Computed values

We ran r²SCAN with a full core hole on an O atom (neighbours Ga at 1.85 Å (which has 4 O), Zn at 1.93 Å (4 O), Zn at 1.93 Å (4 O)) in amorphous Ga-Zn-O with Ga:Zn = 1:5 (non-defective cell, melt-quench realization 4, spectrum broadened by 1 eV, photon energies calibrated using the experimental ZnO peak) (remark: not checked against measurements; a learned potential made the glass) and found that its peak cross-section of the O K-edge absorption (1st of 2 peaks) is 1.03 Mb and its peak cross-section of the O K-edge absorption (2nd of 2 peaks) is 1.01 Mb.
When an O atom (of a hydroxyl; neighbours Ga at 1.87 Å (which has 4 O), Ga at 1.98 Å (5 O); H at 0.967 Å; 0.97 Å from the defect) at interstitial H (charge +1; as a hydroxyl; nearest metals Ga at 2.4 Å, Ga at 2.4 Å, Ga at 2.8 Å, Ga at 3.0 Å and Ga at 3.3 Å) in amorphous Ga2O3 (1 eV broadening, energy scale calibrated to ZnO's measured peak) is calculated with r²SCAN with half a core hole (remark: not checked against measurements; a learned potential made the glass), the peak cross-section of the O K-edge absorption (1st of 5 peaks) is 1.14 Mb, the peak cross-section of the O K-edge absorption (2nd of 5 peaks) is 1.07 Mb, the peak cross-section of the O K-edge absorption (3rd of 5 peaks) is 1.08 Mb, the peak cross-section of the O K-edge absorption (4th of 5 peaks) is 0.80 Mb and the peak cross-section of the O K-edge absorption (5th of 5 peaks) is 0.57 Mb.
When an O atom (of a hydroxyl; neighbours Zn at 1.96 Å (which has 4 O), Zn at 2.01 Å (4 O), In at 2.28 Å (6 O); H at 0.981 Å; 0.98 Å from the defect) at interstitial H (charge +1; as a hydroxyl; nearest metals Zn at 2.5 Å, Zn at 2.5 Å, Ga at 2.5 Å, In at 2.7 Å and In at 3.2 Å) in amorphous In-Ga-Zn oxide (In:Ga:Zn = 2:1:2) (1 eV broadening, energy scale calibrated to ZnO's measured peak) is calculated with LAK with a full core hole on r²SCAN geometries (remark: not checked against measurements; a learned potential made the glass), the peak cross-section of the O K-edge absorption (the only peak) is 1.62 Mb.
We ran r²SCAN with half a core hole on an O atom (neighbours In at 2.08 Å (which has 5 O), In at 2.23 Å (6 O), In at 2.24 Å (5 O), In at 2.28 Å (6 O)) in amorphous In-Zn-O with In:Zn = 2:1 (non-defective cell, melt-quench realization 3, spectrum broadened by 1 eV, photon energies calibrated using the experimental ZnO peak) (remark: not checked against measurements; a learned potential made the glass) and found that its peak cross-section of the O K-edge absorption (1st of 4 peaks) is 1.38 Mb, its peak cross-section of the O K-edge absorption (2nd of 4 peaks) is 0.56 Mb, its peak cross-section of the O K-edge absorption (3rd of 4 peaks) is 0.96 Mb and its peak cross-section of the O K-edge absorption (4th of 4 peaks) is 0.51 Mb.
We ran LAK with a full core hole on r²SCAN geometries on an O atom (neighbours Ga at 1.82 Å (which has 4 O), Ga at 1.96 Å (4 O), Zn at 2.07 Å (6 O)) in amorphous Ga-Zn-O with Ga:Zn = 5:1 (non-defective cell, melt-quench realization 6, spectrum broadened by 1 eV, photon energies calibrated using the experimental ZnO peak) (remark: not checked against measurements; a learned potential made the glass) and found that its peak cross-section of the O K-edge absorption (1st of 2 peaks) is 1.06 Mb and its peak cross-section of the O K-edge absorption (2nd of 2 peaks) is 0.49 Mb.
When an O atom (neighbours Ga at 1.94 Å (which has 4 O), Zn at 2.05 Å (4 O), Zn at 2.09 Å (5 O), Zn at 2.10 Å (5 O)) in amorphous Ga-Zn oxide (Ga:Zn = 1:1) (defect-free, quenched sample 1, 1 eV broadening, energy scale calibrated to ZnO's measured peak) is calculated with r²SCAN with a full core hole (remark: not checked against measurements; a learned potential made the glass), the peak cross-section of the O K-edge absorption (1st of 4 peaks) is 1.10 Mb, the peak cross-section of the O K-edge absorption (2nd of 4 peaks) is 0.80 Mb, the peak cross-section of the O K-edge absorption (3rd of 4 peaks) is 0.56 Mb and the peak cross-section of the O K-edge absorption (4th of 4 peaks) is 0.50 Mb.
We ran LAK with a full core hole on r²SCAN geometries on an O atom (neighbours Ga at 1.85 Å (which has 4 O), Ga at 1.95 Å (4 O), In at 2.19 Å (6 O), Zn at 2.29 Å (4 O)) in amorphous In-Ga-Zn oxide (In:Ga:Zn = 2:1:1) (defect-free, quenched sample 8, 1 eV broadening, energy scale calibrated to ZnO's measured peak) (remark: not checked against measurements; a learned potential made the glass) and found that its peak cross-section of the O K-edge absorption (1st of 2 peaks) is 1.35 Mb and its peak cross-section of the O K-edge absorption (2nd of 2 peaks) is 0.76 Mb.
We ran r²SCAN with half a core hole on an O atom (neighbours Zn at 1.99 Å (which has 4 O), In at 2.16 Å (5 O), In at 2.17 Å (6 O), In at 2.46 Å (3 O); 2.4 Å from the defect) at an O vacancy (charge 0; the missing O was bonded to 3 In and 1 Ga; nearest metals In at 1.4 Å, Ga at 2.1 Å, In at 2.3 Å, In at 2.6 Å and Zn at 3.3 Å) in In-Ga-Zn oxide (amorphous, 3:2:1 metal atomic ratio) (broadened by 1 eV, energy scale aligned to the experimental peak of ZnO) (remark: not checked against measurements; a learned potential made the glass; it may ionize in a larger cell) and found that its peak cross-section of the O K-edge absorption (1st of 2 peaks) is 1.33 Mb and its peak cross-section of the O K-edge absorption (2nd of 2 peaks) is 0.71 Mb.
We ran r²SCAN with a full core hole on an O atom (neighbours In at 2.12 Å (which has 5 O), In at 2.20 Å (6 O), In at 2.31 Å (6 O), In at 2.33 Å (5 O)) in amorphous In-Ga oxide (In:Ga = 2:1) (defect-free, quenched sample 1, 1 eV broadening, energy scale calibrated to ZnO's measured peak) (remark: not checked against measurements; a learned potential made the glass) and found that its peak cross-section of the O K-edge absorption (1st of 3 peaks) is 1.36 Mb, its peak cross-section of the O K-edge absorption (2nd of 3 peaks) is 0.98 Mb and its peak cross-section of the O K-edge absorption (3rd of 3 peaks) is 0.45 Mb.
When an O atom (of a hydroxyl; neighbours Ga at 2.05 Å (which has 5 O), In at 2.20 Å (6 O), In at 2.47 Å (5 O); H at 1.000 Å; 1.0 Å from the defect) at interstitial H (charge +1; as a hydroxyl; nearest metals Ga at 2.4 Å, In at 2.6 Å, In at 2.7 Å, In at 2.9 Å and In at 3.1 Å) in amorphous In-Ga-O with In:Ga = 3:1 (broadened by 1 eV, energy scale aligned to the experimental peak of ZnO) is calculated with r²SCAN with a full core hole (remark: not checked against measurements; a learned potential made the glass), the peak cross-section of the O K-edge absorption (1st of 2 peaks) is 0.86 Mb and the peak cross-section of the O K-edge absorption (2nd of 2 peaks) is 1.42 Mb.
When an O atom (neighbours Ga at 1.82 Å (which has 4 O), Zn at 1.95 Å (4 O), In at 2.02 Å (6 O), In at 2.61 Å (6 O); 3.82 Å from the defect) at an O vacancy (charge +2; the missing O was bonded to 1 In, 1 Ga and 1 Zn; nearest metals Zn at 2.3 Å, In at 3.3 Å, Ga at 3.3 Å and In at 3.6 Å) in amorphous InGaZnO4 of low density (4.75 g/cm³) (1 eV broadening, energy scale calibrated to ZnO's measured peak) is calculated with r²SCAN with half a core hole (remark: not checked against measurements; a learned potential made the glass), the peak cross-section of the O K-edge absorption (1st of 4 peaks) is 0.87 Mb, the peak cross-section of the O K-edge absorption (2nd of 4 peaks) is 1.22 Mb, the peak cross-section of the O K-edge absorption (3rd of 4 peaks) is 0.48 Mb and the peak cross-section of the O K-edge absorption (4th of 4 peaks) is 0.50 Mb.
When an O atom (neighbours Ga at 1.86 Å (which has 4 O), Ga at 1.91 Å (4 O), Zn at 2.05 Å (4 O), Zn at 2.05 Å (4 O); 3.43 Å from the defect) at an O vacancy (charge +2; the missing O was bonded to 1 Ga and 2 Zn; nearest metals Zn at 2.5 Å, Zn at 2.5 Å, Ga at 2.9 Å, Ga at 3.1 Å and Ga at 3.4 Å) in amorphous Ga-Zn-O with Ga:Zn = 1:2 (broadened by 1 eV, energy scale aligned to the experimental peak of ZnO) is calculated with r²SCAN with a full core hole (remark: not checked against measurements; a learned potential made the glass; includes a lasting rearrangement of the glass), the peak cross-section of the O K-edge absorption (1st of 2 peaks) is 0.99 Mb and the peak cross-section of the O K-edge absorption (2nd of 2 peaks) is 1.09 Mb.
We ran r²SCAN with half a core hole on an O atom (neighbours Ga at 1.80 Å (which has 4 O), Ga at 1.85 Å (4 O), In at 2.28 Å (5 O); 3.38 Å from the defect) at an O vacancy (charge +2; the missing O was bonded to 1 In and 2 Ga; nearest metals Ga at 2.4 Å, In at 2.5 Å, Ga at 3.4 Å, In at 3.4 Å and Ga at 3.4 Å) in In-Ga-Zn oxide (amorphous, 2:3:1 metal atomic ratio) (broadened by 1 eV, energy scale aligned to the experimental peak of ZnO) (remark: not checked against measurements; a learned potential made the glass; includes a lasting rearrangement of the glass) and found that its peak cross-section of the O K-edge absorption (1st of 3 peaks) is 0.84 Mb, its peak cross-section of the O K-edge absorption (2nd of 3 peaks) is 1.35 Mb and its peak cross-section of the O K-edge absorption (3rd of 3 peaks) is 0.42 Mb.
When an O atom (neighbours Ga at 1.83 Å (which has 4 O), Ga at 1.88 Å (5 O), Ga at 1.95 Å (5 O)) in In-Ga-Zn oxide (amorphous, 1:4:1 metal atomic ratio) (non-defective cell, melt-quench realization 4, spectrum broadened by 1 eV, photon energies calibrated using the experimental ZnO peak) is calculated with LAK with a full core hole on r²SCAN geometries (remark: not checked against measurements; a learned potential made the glass), the peak cross-section of the O K-edge absorption (1st of 2 peaks) is 0.86 Mb and the peak cross-section of the O K-edge absorption (2nd of 2 peaks) is 0.82 Mb.
We ran r²SCAN with a full core hole on an O atom (of a hydroxyl; neighbours Zn at 1.94 Å (which has 4 O), Zn at 2.03 Å (4 O), Zn at 2.26 Å (4 O); H at 0.983 Å; 0.98 Å from the defect) at interstitial H (charge +1; as a hydroxyl; nearest metals Zn at 2.2 Å, Zn at 2.4 Å, Zn at 2.4 Å, Zn at 2.7 Å and In at 2.7 Å) in amorphous In-Zn-O with In:Zn = 1:5 (broadened by 1 eV, energy scale aligned to the experimental peak of ZnO) (remark: not checked against measurements; a learned potential made the glass; includes a lasting rearrangement of the glass) and found that its peak cross-section of the O K-edge absorption (1st of 3 peaks) is 1.23 Mb, its peak cross-section of the O K-edge absorption (2nd of 3 peaks) is 1.30 Mb and its peak cross-section of the O K-edge absorption (3rd of 3 peaks) is 0.60 Mb.
We ran r²SCAN with half a core hole on an O atom (neighbours Ga at 1.93 Å (which has 4 O), Ga at 1.93 Å (4 O), Zn at 1.99 Å (4 O), Zn at 2.16 Å (4 O); 1.76 Å from the defect) at an O vacancy (charge +2; the missing O was bonded to 1 In, 1 Ga and 2 Zn; nearest metals Ga at 2.0 Å, Zn at 2.1 Å, Zn at 2.5 Å, In at 2.7 Å and Ga at 3.5 Å) in amorphous In-Ga-Zn oxide (In:Ga:Zn = 1:3:2) (1 eV broadening, energy scale calibrated to ZnO's measured peak) (remark: not checked against measurements; a learned potential made the glass; includes a lasting rearrangement of the glass) and found that its peak cross-section of the O K-edge absorption (1st of 3 peaks) is 2.09 Mb, its peak cross-section of the O K-edge absorption (2nd of 3 peaks) is 0.94 Mb and its peak cross-section of the O K-edge absorption (3rd of 3 peaks) is 0.55 Mb.
When an O atom (neighbours Ga at 1.84 Å (which has 5 O), Ga at 1.96 Å (5 O), Ga at 1.98 Å (5 O), Ga at 2.21 Å (5 O)) in amorphous In-Ga oxide (In:Ga = 1:5) (defect-free, quenched sample 8, 1 eV broadening, energy scale calibrated to ZnO's measured peak) is calculated with r²SCAN with half a core hole (remark: not checked against measurements; a learned potential made the glass), the peak cross-section of the O K-edge absorption (1st of 3 peaks) is 0.96 Mb, the peak cross-section of the O K-edge absorption (2nd of 3 peaks) is 1.01 Mb and the peak cross-section of the O K-edge absorption (3rd of 3 peaks) is 0.96 Mb.
When an O atom (neighbours Zn at 1.93 Å (which has 5 O), In at 2.13 Å (5 O), In at 2.23 Å (6 O), In at 2.61 Å (6 O)) in In-Ga-Zn oxide (amorphous, 2:2:1 metal atomic ratio) (non-defective cell, melt-quench realization 8, spectrum broadened by 1 eV, photon energies calibrated using the experimental ZnO peak) is calculated with r²SCAN with half a core hole (remark: not checked against measurements; a learned potential made the glass), the peak cross-section of the O K-edge absorption (1st of 6 peaks) is 0.89 Mb, the peak cross-section of the O K-edge absorption (2nd of 6 peaks) is 0.81 Mb, the peak cross-section of the O K-edge absorption (3rd of 6 peaks) is 0.82 Mb, the peak cross-section of the O K-edge absorption (4th of 6 peaks) is 0.83 Mb, the peak cross-section of the O K-edge absorption (5th of 6 peaks) is 0.61 Mb and the peak cross-section of the O K-edge absorption (6th of 6 peaks) is 0.46 Mb.
When an O atom (neighbours Ga at 1.86 Å (which has 4 O), Ga at 1.95 Å (5 O), In at 2.13 Å (6 O)) in amorphous In-Ga-O with In:Ga = 1:2 (non-defective cell, melt-quench realization 3, spectrum broadened by 1 eV, photon energies calibrated using the experimental ZnO peak) is calculated with r²SCAN with a full core hole (remark: not checked against measurements; a learned potential made the glass), the peak cross-section of the O K-edge absorption (1st of 5 peaks) is 1.09 Mb, the peak cross-section of the O K-edge absorption (2nd of 5 peaks) is 0.62 Mb, the peak cross-section of the O K-edge absorption (3rd of 5 peaks) is 0.84 Mb, the peak cross-section of the O K-edge absorption (4th of 5 peaks) is 0.45 Mb and the peak cross-section of the O K-edge absorption (5th of 5 peaks) is 0.47 Mb.
When an O atom (neighbours Zn at 1.96 Å (which has 4 O), Zn at 2.00 Å (4 O), Zn at 2.12 Å (5 O), In at 2.23 Å (6 O)) in amorphous In-Zn-O with In:Zn = 1:2 (non-defective cell, melt-quench realization 4, spectrum broadened by 1 eV, photon energies calibrated using the experimental ZnO peak) is calculated with r²SCAN with a full core hole (remark: not checked against measurements; a learned potential made the glass), the peak cross-section of the O K-edge absorption (1st of 2 peaks) is 1.22 Mb and the peak cross-section of the O K-edge absorption (2nd of 2 peaks) is 0.77 Mb.
When an O atom (neighbours In at 2.00 Å (which has 5 O), In at 2.12 Å (5 O), In at 2.15 Å (6 O)) in In-Ga-Zn oxide (amorphous, 4:1:1 metal atomic ratio) (non-defective cell, melt-quench realization 6, spectrum broadened by 1 eV, photon energies calibrated using the experimental ZnO peak) is calculated with r²SCAN with half a core hole (remark: not checked against measurements; a learned potential made the glass), the peak cross-section of the O K-edge absorption (1st of 4 peaks) is 0.91 Mb, the peak cross-section of the O K-edge absorption (2nd of 4 peaks) is 0.68 Mb, the peak cross-section of the O K-edge absorption (3rd of 4 peaks) is 1.03 Mb and the peak cross-section of the O K-edge absorption (4th of 4 peaks) is 0.59 Mb.
We ran r²SCAN with a full core hole on an O atom (neighbours Zn at 2.04 Å (which has 4 O), Ga at 2.06 Å (5 O), In at 2.08 Å (6 O), Zn at 2.13 Å (5 O)) in In-Ga-Zn oxide (amorphous, 2:1:3 metal atomic ratio) (non-defective cell, melt-quench realization 6, spectrum broadened by 1 eV, photon energies calibrated using the experimental ZnO peak) (remark: not checked against measurements; a learned potential made the glass) and found that its peak cross-section of the O K-edge absorption (1st of 2 peaks) is 0.98 Mb and its peak cross-section of the O K-edge absorption (2nd of 2 peaks) is 0.96 Mb.
When an O atom (neighbours Ga at 1.86 Å (which has 5 O), In at 2.07 Å (4 O), In at 2.16 Å (5 O); 2.78 Å from the defect) at an O vacancy (charge 0; the missing O was bonded to 3 In and 1 Ga; nearest metals Ga at 1.6 Å, In at 2.1 Å, In at 2.3 Å, In at 2.6 Å and In at 3.2 Å) in amorphous In-Ga oxide (In:Ga = 1:1) (1 eV broadening, energy scale calibrated to ZnO's measured peak) is calculated with r²SCAN with half a core hole (remark: not checked against measurements; a learned potential made the glass), the peak cross-section of the O K-edge absorption (1st of 2 peaks) is 0.78 Mb and the peak cross-section of the O K-edge absorption (2nd of 2 peaks) is 1.15 Mb.
When an O atom (neighbours Zn at 2.03 Å (which has 5 O), In at 2.15 Å (5 O), In at 2.16 Å (6 O), In at 2.21 Å (5 O)) in In-Ga-Zn oxide (amorphous, 5:1:6 metal atomic ratio) (non-defective cell, melt-quench realization 5, spectrum broadened by 1 eV, photon energies calibrated using the experimental ZnO peak) is calculated with r²SCAN with half a core hole (remark: not checked against measurements; a learned potential made the glass), the peak cross-section of the O K-edge absorption (1st of 4 peaks) is 0.97 Mb, the peak cross-section of the O K-edge absorption (2nd of 4 peaks) is 0.95 Mb, the peak cross-section of the O K-edge absorption (3rd of 4 peaks) is 0.81 Mb and the peak cross-section of the O K-edge absorption (4th of 4 peaks) is 0.89 Mb.